Calculated properties

Q: What does PET-OMat-S (machine-learned potential) give for Co4Ni4Pd4Pt [I4/m]?
A: The C44 is 105.2 GPa, the highest Γ-point phonon frequency of the simulation cell is 250.9 cm^-1, the formation energy referenced to the I4/m phases of Co4Pt5Ni4 and Co4Pd5Ni4 is 11.33 meV atom⁻¹, the Poisson's ratio (Hill) is 0.315, the polycrystalline P-wave velocity is 4.948 km/s and the v_t (polycrystal) is 2.570 km/s.

Task: estimate the r2SCAN+D3(BJ)-ATM result for CsPdO6I [P312] (remark: doubtful).
Answer: reciprocal of the direction-averaged inverse hole effective mass 4.152 m₀

Task: estimate the r2SCAN+rVV10 result for ordered Ta0.5Nb0.5NiAl2 [Cm].
Answer: average volume per atom 14.4 Å³/atom

Q: What does optB88-vdW give for the neutral Hf self-interstitial (Hf_i) in Ge3HfLa2Rh4 [P-4m2] (30-atom host supercell, chemical potentials taken from the elemental phases) (remark: doubtful: it includes the strain energy of another functional's geometry)?
A: The formation enthalpy is 3.45 eV.

Task: estimate the r²SCAN result for Ag3Cu [R-3m].
Answer: electronic density of states near the Fermi level (within about 0.2 eV) 0.263 states/eV per atom

Q: What does LAK give for Al2As3Sc3Se3 [Pmm2]?
A: The average volume per atom is 28.8 Å³/atom.

Task: estimate the r²SCAN result for CaCr2O6 [C2/m].
Answer: average volume per atom 14.2 Å³/atom

Q: What does LDA give for a Hg dopant on a Ga site (HgGa) in Al2GaP2Sb [I-4m2] (substituted fraction x = 1/5) (remark: doubtful: it includes the strain energy of another functional's geometry)?
A: The substitution energy E_sub is 1.19 eV.

Task: estimate the LDA result for a sheet of Sc2S2BrI [Pmm2] (2 layers) (remark: doubtful).
Answer: average electron effective mass 0.85 m₀

Q: What does GGA-PBEsol give for a Ga dopant on a Si site (GaSi) (site 1 of 3) in Co6Si6Ti [P-31m] (substituted fraction x = 1/18)?
A: The substitution energy E_sub is 1.00 eV.

Task: estimate the r2SCAN+D3(BJ)-ATM result for Rb2Se4Sn2Sr [C2/m] (remark: doubtful: it includes the strain energy of another functional's geometry).
Answer: ΔE_f -1.24 eV/atom

Task: estimate the r²SCAN result for the (010) surface plane of ordered Cd0.5Zn0.5S [Pmc2_1] (13.8 Å thick).
Answer: specific surface energy 0.47 J/m²

Task: estimate the r²SCAN result for Fe substituting for Ni in HoNi4Au [F-43m] (25% Fe).
Answer: electronic density of states near the Fermi level (within about 0.4 eV) 0.559 states/eV per atom, DOS spin polarization near E_F -49.89 %, net magnetic moment of the simulation cell (spin only) 7.777 Bohr magnetons and maximum spin magnetic moment on a single atom 3.774 Bohr magnetons

Task: estimate the N12 result for neutral Ge on the Si site (GeSi) (next to 3 Ge and 1 Si) in Ge8Si3Sn [Cm] (24-atom supercell).
Answer: calculated energy separation between the highest filled and lowest empty states 0.021 eV

Task: estimate the MACE-MPA-0 (machine-learned potential) result for GeNi3Sc2Sn [Pm].
Answer: average volume per atom 16.1 Å³/atom

Task: estimate the r²SCAN result for the (101) surface of Mg4FeRh5 [P4/mmm] (12.0 Å film) (remark: doubtful).
Answer: net spin moment 0.44 μ_B/atom